First-principles data

[WC] Rb2NiBr4Cl2 [No. 139], neutral vacancy on the Rb sublattice (V_{Rb}), pure-element reservoirs, 36-atom supercell (remark: doubtful: it includes the strain energy of another functional's geometry): formation energy E_f = 4.99 eV
[optB86b-vdW] Sn3S4Se2, neutral S on the Se site (S_{Se}) in a sheet, supercell size: 36 atoms (remark: doubtful): CBM depth below vacuum = 5.27 eV
[HSE06] CuAl2-type FeGe2(100), 5.8 Å thick film (remark: doubtful): D(E) averaged from about 0.2 eV below to about 0.2 eV above E_F = 0.283 states/eV per atom, spin polarization near the Fermi level = -2.38 %
[PBEsol+DMFT] IrMnO4 [No. 109], neutral Ir on the Mn site (Ir_{Mn}), supercell size: 24 atoms: highest long-lived on-site d-electron moment in the paramagnetic (PM) phase = 2.935 Bohr magnetons, largest equal-time local magnetic moment of any d shell = 3.136 Bohr magnetons
[HISS] CoAsTe(001) [No. 198], 8.9 Å thick film: VBM depth below vacuum = 5.59 eV
[GW (G0W0@r2SCAN)] HfGeSi2O8 [No. 71]: computed widest band gap in the vicinity of the Fermi level = 5.000 eV, computed HOMO-LUMO energy gap ΔE_HL = 5.000 eV
[HSE06] ZrCoGe(010) [No. 62], 9.7 Å thick film: D(E) averaged from about 0.2 eV below to about 0.2 eV above E_F = 0.436 states/eV per atom
[PBEsol] La2SbSe [No. 123], neutral vacancy on the Se sublattice (V_{Se}), supercell size: 32 atoms: D(E) averaged from about 0.4 eV below to about 0.4 eV above E_F = 0.519 states/eV per atom
[BEEF-vdW] CdSnO2 [P21/m], (110) surface, 8.3 Å film: VBM depth below vacuum = 5.03 eV
[r²SCAN] wattersite (CrHg5O6), Ga-for-Hg substitution (Ga_{Hg}) (site 1 of 3), 1-in-10 replacement: ΔE_sub = -3.09 eV
[r²SCAN] Ta4NbW [P4/mmm]: D(E) averaged from about 0.4 eV below to about 0.4 eV above E_F = 1.101 states/eV per atom
[r²SCAN] In6N3PAs2 [P3m1], Mg substituting for In (site 1 of 6), 1 in 18: D(E) averaged from about 0.4 eV below to about 0.4 eV above E_F = 0.141 states/eV per atom
[r²SCAN] HfTiNbSi6(110) [No. 44], 9.1 Å thick film: avg. NN distance r_NN = 2.592 Å, vertical distance between the film's topmost and bottommost nuclei = 7.008 Å, closest atom–atom distance = 2.495 Å
[MS0] Rb3CrH6 [Fm-3m]: maximum spin magnetic moment on a single atom = 2.892 Bohr magnetons
[MACE-MPA-0 (machine-learned potential)] Ir3PtGe4 [Pm], Cu substituting for Ir (site 1 of 3), 1 in 12: ΔE_sub = 0.59 eV
[HSE06] MgRh2PdB [P2/m], Cu substituting for Pd, 1 in 6 (remark: doubtful: it includes the strain energy of another functional's geometry): ΔE_sub = 0.30 eV